Relaxed structures from a DFT study of As on Si's site at the 90° Shockley partial in Si (Fd-3m)

They can include metastable forms and reference structures, such as a clean host or a free molecule. Learned potentials proposed many of the starting structures, and made any amorphous part.

The defect in the dipole's cell (AsSi575, charge +1), relaxed in r2SCAN:
576
Lattice="18.8433 -18.9121 -0.0004 21.0148 18.9121 -0.0003 0 0 15.3992" pbc="T T T"
Si 23.084 -12.991 0.045
Si 18.675 -12.199 0.042
Si 25.256 -12.158 0.035
Si 11.929 -9.837 0.034
Si 14.173 -9.045 0.001
Si 9.706 -5.784 0.049
Si 30.721 5.873 0.044
Si 26.252 9.064 0
Si 28.491 9.862 0.034
Si 15.17 12.168 0.036
Si 21.753 12.213 0.041
Si 17.342 13 0.045
Si 21.008 -16.151 0.106
Si 16.565 -15.345 0.096
Si 16.46 -12.986 0.051
Si 7.475 -6.65 0.054
Si 9.696 -3.368 0.069
Si 31.78 -2.89 0.129
Si 5.067 -2.747 0.112
Si 35.371 2.753 0.11
Si 8.647 2.898 0.128
As 30.722 3.387 0.078
Si 4.341 3.569 0.104
Si 32.974 6.672 0.053
Si 23.968 13.001 0.051
Si 17.245 15.352 0.103
Si 23.871 15.36 0.097
Si 19.421 16.16 0.106
Si 37.951 -0.395 0.198
Si 2.482 0.404 0.199
Si 4.739 -0.391 0.264
Si 35.693 0.398 0.264
Si 31.326 -0.612 0.538
Si 9.09 0.62 0.534
Si 29.06 -0.622 1.429
Si 11.36 0.629 1.422
Si 15.744 -0.395 1.686
Si 22.412 -0.386 1.748
Si 18.006 0.396 1.748
Si 24.675 0.404 1.689
Si 26.37 -5.926 1.839
Si 26.43 -3.588 1.8
Si 13.149 -3.471 1.822
Si 19.9 -3.54 1.822
Si 28.646 -2.906 1.783
Si 15.45 -2.74 1.816
Si 22.136 -2.735 1.811
Si 18.284 2.745 1.811
Si 24.963 2.749 1.814
Si 11.776 2.911 1.782
Si 27.263 3.495 1.843
Si 13.991 3.596 1.799
Si 20.52 3.552 1.822
Si 14.053 5.935 1.839
Si 15.297 -9.833 1.932
Si 21.948 -9.843 1.916
Si 28.52 -9.798 1.862
Si 17.529 -9.052 1.917
Si 24.144 -9.037 1.905
Si 30.738 -6.788 1.857
Si 17.56 -6.689 1.874
Si 24.164 -6.694 1.862
Si 13.086 -5.851 1.879
Si 19.793 -5.899 1.864
Si 20.628 5.911 1.863
Si 27.329 5.873 1.878
Si 16.258 6.704 1.862
Si 22.86 6.704 1.874
Si 9.686 6.798 1.857
Si 16.281 9.048 1.905
Si 22.896 9.067 1.917
Si 11.904 9.807 1.862
Si 18.476 9.854 1.916
Si 25.127 9.851 1.931
Si 17.698 -16.143 2.03
Si 19.895 -15.347 2.023
Si 13.099 -13.006 1.992
Si 19.788 -12.992 1.973
Si 15.327 -12.203 1.971
Si 21.986 -12.197 1.963
Si 10.816 -9.02 1.963
Si 10.828 -6.615 1.962
Si 32.917 -5.984 1.966
Si 6.317 -5.884 1.985
Si 32.86 -3.651 2.042
Si 6.245 -3.511 2.024
Si 34.99 -2.764 2.038
Si 8.466 -2.647 2.031
Si 5.438 2.769 2.039
Si 34.208 3.537 2.019
Si 7.567 3.661 2.041
Si 7.508 5.992 1.966
Si 29.586 6.633 1.978
Si 29.611 9.043 1.958
Si 18.442 12.208 1.964
Si 25.106 12.222 1.97
Si 20.639 13.004 1.973
Si 20.535 15.359 2.023
Si 22.732 16.153 2.029
Si 1.412 -0.399 2.117
Si 39.018 0.41 2.117
Si 32.006 2.643 2.101
Si 34.63 -0.417 2.213
Si 5.805 0.422 2.213
Si 8.086 -0.31 2.393
Si 32.344 0.298 2.402
Si 12.374 -0.303 3.417
Si 28.043 0.308 3.42
Si 25.749 -0.399 3.589
Si 14.668 0.406 3.587
Si 29.65 -3.749 3.734
Si 16.552 -3.537 3.747
Si 23.201 -3.53 3.74
Si 18.814 -2.75 3.743
Si 25.423 -2.742 3.717
Si 12.025 -2.644 3.74
Si 19.082 -0.399 3.679
Si 21.337 0.41 3.68
Si 28.393 2.648 3.746
Si 14.997 2.75 3.715
Si 21.607 2.76 3.743
Si 17.219 3.54 3.739
Si 23.868 3.552 3.749
Si 10.773 3.758 3.733
Si 18.64 -9.84 3.848
Si 25.226 -9.825 3.834
Si 27.422 -9.05 3.789
Si 20.855 -9.048 3.836
Si 14.199 -6.663 3.809
Si 20.884 -6.689 3.793
Si 27.425 -6.73 3.769
Si 29.644 -6.055 3.77
Si 16.454 -5.9 3.794
Si 23.099 -5.887 3.782
Si 17.323 5.897 3.782
Si 23.967 5.914 3.793
Si 10.779 6.063 3.77
Si 12.998 6.739 3.769
Si 19.537 6.701 3.793
Si 26.22 6.682 3.812
Si 13.002 9.059 3.789
Si 19.57 9.059 3.836
Si 15.198 9.834 3.834
Si 21.784 9.853 3.847
Si 16.559 -15.347 3.946
Si 16.459 -12.987 3.903
Si 23.083 -12.991 3.895
Si 18.674 -12.2 3.892
Si 25.256 -12.158 3.885
Si 11.932 -9.842 3.887
Si 14.172 -9.044 3.852
Si 7.476 -6.652 3.903
Si 9.706 -5.784 3.899
Si 9.696 -3.368 3.919
Si 30.713 3.39 3.934
Si 30.723 5.804 3.906
Si 32.953 6.671 3.909
Si 26.253 9.062 3.851
Si 28.493 9.86 3.886
Si 15.169 12.168 3.886
Si 21.753 12.213 3.892
Si 17.342 13 3.895
Si 23.968 13 3.901
Si 23.871 15.36 3.947
Si 21.008 -16.151 3.956
Si 31.777 -2.891 3.979
Si 5.067 -2.747 3.962
Si 37.948 -0.394 4.048
Si 2.481 0.404 4.049
Si 35.362 2.754 3.97
Si 8.647 2.897 3.978
Si 4.34 3.569 3.954
Si 17.245 15.353 3.955
Si 19.42 16.161 3.956
Si 4.739 -0.391 4.114
Si 35.689 0.4 4.117
Si 31.329 -0.614 4.394
Si 9.09 0.62 4.384
Si 29.059 -0.622 5.275
Si 11.36 0.629 5.272
Si 15.744 -0.394 5.536
Si 24.675 0.405 5.538
Si 26.43 -3.588 5.65
Si 28.645 -2.904 5.633
Si 22.413 -0.386 5.598
Si 18.006 0.396 5.598
Si 11.776 2.911 5.632
Si 13.991 3.596 5.649
Si 28.52 -9.798 5.712
Si 30.738 -6.788 5.707
Si 17.56 -6.689 5.724
Si 24.164 -6.694 5.712
Si 13.086 -5.851 5.729
Si 19.793 -5.899 5.714
Si 26.37 -5.926 5.689
Si 13.149 -3.471 5.672
Si 19.9 -3.54 5.672
Si 15.45 -2.74 5.665
Si 22.136 -2.735 5.661
Si 18.285 2.745 5.66
Si 24.971 2.75 5.666
Si 27.27 3.486 5.676
Si 20.521 3.552 5.672
Si 14.053 5.935 5.689
Si 20.629 5.911 5.713
Si 27.337 5.866 5.729
Si 16.258 6.704 5.712
Si 22.861 6.703 5.724
Si 9.686 6.798 5.707
Si 11.904 9.807 5.712
Si 13.095 -13.013 5.837
Si 19.787 -12.993 5.823
Si 15.322 -12.205 5.821
Si 21.985 -12.198 5.813
Si 15.296 -9.835 5.781
Si 21.947 -9.844 5.766
Si 17.528 -9.052 5.767
Si 10.815 -9.02 5.812
Si 24.143 -9.038 5.754
Si 10.828 -6.616 5.812
Si 32.916 -5.983 5.816
Si 6.318 -5.885 5.834
Si 7.507 5.992 5.816
Si 29.593 6.634 5.815
Si 16.281 9.048 5.755
Si 29.611 9.039 5.811
Si 22.897 9.066 5.767
Si 18.477 9.854 5.766
Si 25.128 9.851 5.781
Si 18.441 12.208 5.814
Si 25.106 12.221 5.82
Si 20.639 13.004 5.823
Si 17.695 -16.142 5.88
Si 19.892 -15.348 5.872
Si 32.859 -3.652 5.891
Si 6.245 -3.512 5.873
Si 34.988 -2.761 5.889
Si 8.466 -2.647 5.881
Si 31.966 2.656 5.887
Si 5.438 2.769 5.889
Si 34.182 3.528 5.876
Si 7.567 3.661 5.891
Si 20.535 15.359 5.873
Si 22.731 16.153 5.879
Si 1.411 -0.399 5.967
Si 39.016 0.41 5.967
Si 34.622 -0.414 6.065
Si 5.805 0.422 6.063
Si 8.086 -0.31 6.243
Si 32.342 0.319 6.246
Si 12.374 -0.303 7.266
Si 28.044 0.314 7.267
Si 25.751 -0.397 7.437
Si 14.669 0.407 7.437
Si 19.082 -0.399 7.529
Si 21.337 0.41 7.529
Si 27.422 -9.05 7.639
Si 20.885 -6.689 7.643
Si 27.425 -6.73 7.618
Si 29.644 -6.054 7.62
Si 16.454 -5.9 7.643
Si 23.099 -5.886 7.632
Si 29.651 -3.749 7.583
Si 16.552 -3.537 7.596
Si 23.202 -3.53 7.59
Si 18.814 -2.75 7.593
Si 25.424 -2.74 7.566
Si 12.025 -2.644 7.589
Si 14.998 2.75 7.565
Si 28.398 2.654 7.588
Si 21.607 2.76 7.593
Si 17.22 3.54 7.589
Si 23.868 3.551 7.596
Si 10.773 3.758 7.582
Si 17.323 5.897 7.632
Si 23.969 5.913 7.643
Si 10.779 6.063 7.62
Si 12.998 6.74 7.619
Si 19.537 6.701 7.643
Si 13.002 9.06 7.639
Si 23.083 -12.991 7.744
Si 18.673 -12.2 7.741
Si 25.256 -12.158 7.735
Si 11.932 -9.844 7.734
Si 18.64 -9.84 7.697
Si 25.225 -9.825 7.684
Si 14.171 -9.044 7.701
Si 20.854 -9.047 7.686
Si 14.199 -6.664 7.658
Si 9.706 -5.784 7.748
Si 30.721 5.799 7.748
Si 26.222 6.68 7.657
Si 19.57 9.059 7.686
Si 26.254 9.061 7.7
Si 15.198 9.834 7.684
Si 21.784 9.853 7.697
Si 28.493 9.862 7.734
Si 15.169 12.168 7.735
Si 21.753 12.213 7.741
Si 17.342 13.001 7.744
Si 21.006 -16.152 7.806
Si 16.556 -15.346 7.797
Si 16.458 -12.987 7.751
Si 7.475 -6.652 7.753
Si 9.696 -3.368 7.769
Si 31.777 -2.888 7.828
Si 5.067 -2.747 7.811
Si 35.361 2.757 7.812
Si 8.647 2.897 7.828
Si 30.725 3.384 7.771
Si 4.339 3.568 7.804
Si 32.95 6.669 7.753
Si 23.968 13.001 7.75
Si 17.244 15.353 7.803
Si 23.871 15.36 7.796
Si 19.419 16.162 7.806
Si 37.946 -0.394 7.898
Si 2.48 0.404 7.898
Si 4.738 -0.392 7.964
Si 35.689 0.402 7.964
Si 31.333 -0.611 8.234
Si 9.09 0.619 8.233
Si 29.062 -0.621 9.119
Si 11.36 0.629 9.121
Si 15.744 -0.394 9.386
Si 22.413 -0.386 9.447
Si 18.007 0.396 9.448
Si 24.675 0.406 9.385
Si 26.37 -5.925 9.539
Si 26.431 -3.587 9.498
Si 13.149 -3.471 9.522
Si 19.9 -3.54 9.522
Si 28.646 -2.902 9.481
Si 15.45 -2.74 9.515
Si 22.136 -2.735 9.51
Si 18.285 2.745 9.51
Si 24.971 2.75 9.513
Si 11.776 2.911 9.481
Si 27.27 3.487 9.516
Si 13.991 3.596 9.498
Si 20.521 3.552 9.521
Si 14.053 5.935 9.539
Si 15.296 -9.835 9.629
Si 21.947 -9.843 9.616
Si 28.52 -9.798 9.561
Si 17.528 -9.052 9.617
Si 24.143 -9.037 9.604
Si 30.738 -6.788 9.557
Si 17.56 -6.689 9.573
Si 24.164 -6.694 9.562
Si 13.086 -5.851 9.578
Si 19.793 -5.899 9.563
Si 20.629 5.911 9.563
Si 27.337 5.866 9.576
Si 16.258 6.704 9.561
Si 22.861 6.703 9.572
Si 9.686 6.798 9.557
Si 16.281 9.048 9.604
Si 22.897 9.066 9.616
Si 11.904 9.808 9.562
Si 18.476 9.854 9.616
Si 25.127 9.851 9.628
Si 17.694 -16.142 9.73
Si 19.891 -15.348 9.723
Si 13.095 -13.013 9.682
Si 19.787 -12.993 9.672
Si 15.321 -12.205 9.669
Si 21.985 -12.198 9.663
Si 10.815 -9.02 9.659
Si 10.828 -6.616 9.661
Si 32.917 -5.983 9.666
Si 6.318 -5.885 9.684
Si 32.859 -3.651 9.739
Si 6.245 -3.512 9.723
Si 34.988 -2.76 9.738
Si 8.466 -2.647 9.73
Si 31.965 2.656 9.731
Si 5.438 2.769 9.739
Si 34.182 3.527 9.722
Si 7.567 3.661 9.74
Si 7.508 5.992 9.666
Si 29.593 6.634 9.656
Si 29.611 9.039 9.659
Si 18.441 12.209 9.663
Si 25.106 12.222 9.669
Si 20.638 13.004 9.672
Si 20.535 15.36 9.722
Si 22.731 16.153 9.729
Si 1.411 -0.399 9.817
Si 39.017 0.41 9.816
Si 34.622 -0.414 9.912
Si 5.805 0.422 9.912
Si 8.086 -0.31 10.093
Si 32.343 0.319 10.092
Si 12.374 -0.303 11.116
Si 28.043 0.31 11.111
Si 25.75 -0.398 11.284
Si 14.668 0.407 11.286
Si 29.651 -3.748 11.431
Si 16.552 -3.537 11.446
Si 23.201 -3.53 11.439
Si 18.814 -2.75 11.443
Si 25.424 -2.741 11.414
Si 12.025 -2.644 11.439
Si 19.082 -0.399 11.379
Si 21.338 0.41 11.378
Si 14.997 2.75 11.415
Si 28.393 2.65 11.429
Si 21.606 2.76 11.443
Si 17.22 3.54 11.439
Si 23.868 3.552 11.442
Si 10.773 3.758 11.432
Si 18.64 -9.84 11.547
Si 25.226 -9.824 11.534
Si 14.172 -9.044 11.55
Si 20.855 -9.047 11.536
Si 27.423 -9.05 11.488
Si 14.199 -6.663 11.507
Si 20.885 -6.689 11.493
Si 27.425 -6.729 11.468
Si 29.645 -6.054 11.47
Si 16.454 -5.9 11.493
Si 23.099 -5.886 11.481
Si 17.323 5.897 11.481
Si 23.967 5.914 11.492
Si 10.779 6.063 11.47
Si 12.998 6.74 11.468
Si 19.537 6.701 11.492
Si 26.22 6.683 11.501
Si 13.002 9.06 11.489
Si 19.57 9.059 11.535
Si 26.253 9.063 11.549
Si 15.198 9.835 11.534
Si 21.784 9.853 11.546
Si 16.556 -15.346 11.649
Si 16.459 -12.987 11.599
Si 23.084 -12.991 11.594
Si 18.674 -12.2 11.591
Si 25.256 -12.158 11.585
Si 11.932 -9.842 11.582
Si 7.476 -6.652 11.604
Si 9.706 -5.784 11.597
Si 9.696 -3.368 11.619
Si 30.715 3.39 11.61
Si 30.723 5.804 11.589
Si 32.953 6.672 11.598
Si 28.492 9.861 11.581
Si 15.17 12.168 11.585
Si 21.753 12.213 11.591
Si 17.342 13.001 11.594
Si 23.968 13.001 11.6
Si 23.871 15.36 11.646
Si 21.008 -16.151 11.655
Si 31.779 -2.89 11.677
Si 5.067 -2.747 11.661
Si 37.947 -0.393 11.748
Si 2.481 0.404 11.748
Si 35.358 2.755 11.657
Si 8.647 2.898 11.677
Si 4.341 3.569 11.653
Si 17.244 15.354 11.652
Si 19.42 16.162 11.656
Si 4.739 -0.391 11.814
Si 35.689 0.4 11.812
Si 31.334 -0.611 12.079
Si 9.09 0.62 12.083
Si 29.064 -0.623 12.961
Si 11.36 0.629 12.971
Si 15.744 -0.394 13.236
Si 24.677 0.404 13.233
Si 26.431 -3.587 13.347
Si 28.647 -2.904 13.331
Si 22.413 -0.386 13.298
Si 18.006 0.396 13.297
Si 11.776 2.911 13.331
Si 27.261 3.498 13.345
Si 13.991 3.596 13.348
Si 28.52 -9.798 13.411
Si 30.739 -6.788 13.406
Si 17.56 -6.689 13.423
Si 24.164 -6.693 13.411
Si 13.086 -5.851 13.428
Si 19.793 -5.899 13.413
Si 26.37 -5.925 13.388
Si 13.149 -3.47 13.372
Si 19.9 -3.54 13.372
Si 15.45 -2.74 13.365
Si 22.136 -2.735 13.36
Si 18.284 2.745 13.36
Si 24.962 2.749 13.365
Si 20.52 3.552 13.371
Si 14.053 5.935 13.389
Si 20.628 5.911 13.413
Si 27.328 5.874 13.426
Si 16.258 6.704 13.411
Si 22.86 6.704 13.422
Si 9.686 6.798 13.407
Si 11.904 9.808 13.411
Si 13.099 -13.008 13.525
Si 19.788 -12.992 13.522
Si 15.327 -12.204 13.519
Si 21.986 -12.197 13.513
Si 15.297 -9.834 13.479
Si 21.948 -9.843 13.465
Si 17.529 -9.052 13.467
Si 10.816 -9.019 13.507
Si 24.144 -9.037 13.454
Si 10.828 -6.614 13.511
Si 32.917 -5.983 13.516
Si 6.317 -5.884 13.534
Si 31.984 2.639 13.539
Si 7.508 5.992 13.516
Si 29.585 6.636 13.489
Si 16.281 9.048 13.454
Si 29.611 9.045 13.511
Si 22.896 9.067 13.466
Si 18.477 9.854 13.465
Si 25.127 9.852 13.479
Si 18.442 12.208 13.512
Si 25.106 12.222 13.519
Si 20.639 13.004 13.522
Si 17.698 -16.142 13.578
Si 19.895 -15.347 13.572
Si 32.86 -3.651 13.589
Si 6.245 -3.511 13.573
Si 34.989 -2.761 13.588
Si 8.466 -2.647 13.58
Si 5.438 2.769 13.588
Si 34.195 3.535 13.578
Si 7.567 3.661 13.59
Si 20.535 15.359 13.572
Si 22.732 16.153 13.579
Si 1.412 -0.399 13.667
Si 39.018 0.41 13.666
Si 34.627 -0.413 13.763
Si 5.806 0.423 13.762
Si 8.086 -0.31 13.943
Si 32.339 0.304 13.947
Si 12.374 -0.303 14.966
Si 28.051 0.291 14.96
Si 25.744 -0.398 15.137
Si 14.668 0.407 15.136
Si 19.082 -0.399 15.229
Si 21.338 0.41 15.229
Si 27.423 -9.049 15.338
Si 20.885 -6.689 15.343
Si 27.426 -6.729 15.318
Si 29.646 -6.053 15.32
Si 16.454 -5.9 15.343
Si 23.1 -5.887 15.331
Si 29.652 -3.747 15.282
Si 16.552 -3.537 15.296
Si 23.2 -3.53 15.289
Si 18.814 -2.75 15.293
Si 25.424 -2.743 15.265
Si 12.025 -2.644 15.289
Si 28.307 2.639 15.283
Si 14.997 2.75 15.265
Si 21.605 2.761 15.293
Si 17.219 3.54 15.289
Si 23.866 3.553 15.296
Si 10.773 3.758 15.282
Si 17.323 5.897 15.331
Si 23.965 5.915 15.342
Si 10.779 6.063 15.32
Si 12.998 6.739 15.318
Si 19.537 6.701 15.342
Si 13.002 9.06 15.338
Si 18.64 -9.839 15.397
Si 25.226 -9.824 15.384
Si 20.855 -9.047 15.385
Si 14.198 -6.664 15.358
Si 26.218 6.684 15.357
Si 19.57 9.059 15.385
Si 15.198 9.834 15.384
Si 21.784 9.853 15.397
